1. one Cs atom on free-standing pristine monolayer 1H-TaS2: rev-vdW-DF2 (remark: not checked against measurements) barrier to pass through the sheet from where it lands 12.14 eV
2. single iron adatom on suspended monolayer PtSe$_{2}$ (1T polytype) without defects: r²SCAN+rVV10 (remark: not checked against measurements; may not be converged; a trap on the path costs more to leave) barrier to pass through the sheet from where it lands 0.12 eV
3. one Co atom on free-standing monolayer 1H-MoSe2 with two neighbouring empty Se columns: rev-vdW-DF2 on r²SCAN+rVV10 geometries (remark: not checked against measurements; assumes that the spin changes freely; leaving the opening costs more) barrier to pass through the sheet from where it lands 1.40 eV, barrier to pass through the sheet from its deepest site 1.63 eV
4. V/1H-WSe$_{2}$ free-standing monolayer with one Se2 double vacancy, both Se atoms of a column removed (one V atom): HSE06+rVV10 on r²SCAN+rVV10 geometries (remark: not checked against measurements) barrier to pass through the sheet from where it lands 2.28 eV
5. one Mn atom on free-standing graphene with a Stone-Wales defect: RPBE on r²SCAN+rVV10 geometries (remark: not checked against measurements; assumes that the spin changes freely) barrier to pass through the sheet from where it lands 3.10 eV
6. single gallium adatom on suspended monolayer TiS$_{2}$ (1T polytype) without defects: RPBE on r²SCAN+rVV10 geometries (remark: not checked against measurements) barrier to pass through the sheet from where it lands 3.22 eV
7. system of one Cl atom and an unsupported graphene layer with one vacant C site: RPBE-D3(0) on r²SCAN+rVV10 geometries (remark: r2SCAN+rVV10 missed the one such barrier measured; the atom probably desorbs more easily than it passes; partly strain, at r2SCAN+rVV10's lattice constant) barrier to pass through the sheet from where it lands 4.61 eV
8. 1T-HfSe$_{2}$ monolayer, free-standing, with adjacent upper-face and lower-face Se vacancies at minimum separation and one Li atom: HSE06+rVV10 on r²SCAN+rVV10 geometries (remark: not checked against measurements; the empty opening is metastable) barrier to pass through the sheet from where it lands 1.35 eV